## ScInN2 [R-3m], +2% biaxial strain in the (0001) plane, other dimensions held
MACE-MPA-0 (machine-learned potential) results
minimum optical phonon frequency ω_min at the Γ point (imaginary modes negative): 82.53 cm^-1

## Ta2Mo2GeSi7 [Imm2]
PET-OMat-S (machine-learned potential) results
minimum optical phonon frequency ω_min at the Γ point (imaginary modes negative): 130.6 cm^-1

## RuCoPtRh [P4mm]
SevenNet-0 (machine-learned potential) results
minimum optical phonon frequency ω_min at the Γ point (imaginary modes negative): 38.40 cm^-1

## SrPbTi2O6 [Pmm2], biaxial ε∥ = +2.4%, (100) plane
DFT-PBEsol results
minimum optical phonon frequency ω_min at the Γ point (imaginary modes negative): -71.60 cm^-1
ε∞ (isotropic average): 6.408
n∞ (orientational average): 2.531
measured: Pb0.5Sr0.5TiO3 (alloy): refractive index 2.27 (film, at 532 nm)

## Ba2F2ClI [P4mm], +1% uniaxial deformation along [110], cell otherwise fixed
DFT-PBEsol results
minimum optical phonon frequency ω_min at the Γ point (imaginary modes negative): 59.99 cm^-1
ε∞ (isotropic average): 3.342

## TiInN2 [P4/mmm]
DFT-PBEsol results
minimum optical phonon frequency ω_min at the Γ point (imaginary modes negative): 50.78 cm^-1

## Hf3ZrO8 [P-42m], under biaxial strain of -3.6% in the (001) plane, other dimensions fixed
PET-MAD-S 1.6+D3(BJ) (machine-learned potential) results
minimum optical phonon frequency ω_min at the Γ point (imaginary modes negative): 105.5 cm^-1

## rhombohedral GeTe, biaxial ε∥ = +1%, (0001) plane
DFT-PBE results
minimum optical phonon frequency ω_min at the Γ point (imaginary modes negative): 84.18 cm^-1